{"formula": "Ni(111) bonded to ZnTiO₃(101̄4) (ilmenite structure)", "xc": "r²SCAN+rVV10", "remark": "this method failed a lab check: a work of adhesion's change between two substrates", "work of separation [J m⁻²]": 1.56, "min(W_sep, 2γ_metal) [J m⁻²]": 1.56, "angle of contact [°]": 112}
{"formula": "Pm-3m NdCd(100) on F-43m InP(100)", "xc": "r²SCAN+rVV10", "remark": "this method failed a lab check: work of separation", "work of separation [J m⁻²]": 2.91}